Computed values

Cu₂Se₄SiSr [I-42m], fixed CaCu₂SiSe₄ cell by MACE-MPA-0 (machine-learned potential) → frequency of the lowest Γ-point optical mode (negative values denote imaginary frequencies) 24.19 cm-1
BrF₂Rb [P6₃/mmc], shear strain of +0.75% between the [0001] and [1-100] directions by HSE06 → calculated smallest valence-to-conduction band gap at the same k-point 4.627 eV
C₃Ga₄ [R-3m], (0001) in-plane biaxial strain of -1.6% by HSE06 → (0001) out-of-plane strain 0.740 %
SrRu2S4O2 [C2] by PBEsol → volume per atom 18.2 A^3/atom
MgMoZr₂ [P4/mmm] by PBEsol → enthalpy of formation -0.01 eV/atom
InGaAlVAs4 [Pm], +2.4% uniaxial strain along [100], other dimensions held by SevenNet-0 (machine-learned potential) (remark: without LO-TO splitting) → highest-frequency Γ mode without LO–TO splitting 284 cm-1
F₄O₂Rb₂W [C2/m] by r2SCAN0+SOC → volume per atom 16.5 A^3/atom
Se₃TaTeW [P3m1], +3% (0001) biaxial strain, out-of-plane dimension fixed by rSCAN → calculated bandgap 0.00 eV
S₃SeSnV [P3m1] by SCAN+rVV10 → electronic density of states near the Fermi level (within about 0.2 eV) 0.210 states/eV per atom, electron spin polarization in an energy window around EF 88.79 %, maximum site-projected spin moment 1.383 μ_B
AlGa₁₁ [Cm] by PET-OMAD-S (machine-learned potential) → volume per atom 21.5 A^3/atom
RaMgPH [P3m1], +1% biaxial strain in the (0001) plane by AK13 → average electronic part of the relative permittivity 5.612, long-wavelength refractive index n∞ averaged over polarisation directions 2.369, double refraction (ne − no) -0.080
Cs2PbSe2O8 [R-3m] by MACE-MPA-0 (machine-learned potential) → Hill shear modulus 5.61 GPa, VRH Young's modulus 15.31 GPa, elastic constant C11 42.72 GPa, elastic constant C12 26.19 GPa, elastic constant C13 8.92 GPa, elastic constant C33 18.88 GPa
CsKNb2O6 [R3m] by r2SCAN+D3(BJ)-ATM → enthalpy of formation -2.68 eV/atom
BiF₂Pb₂SbZn₂ [P4mm] by HSE12s → calculated bandgap 0.00 eV
CTi₂V [P6₃/mmc] by PET-OMat-S (machine-learned potential) → enthalpy of formation -0.33 eV/atom
ordered Cs₀.₅K₀.₅H [R3m] by r2SCAN+D4 → calculated smallest valence-to-conduction band gap at the same k-point 3.150 eV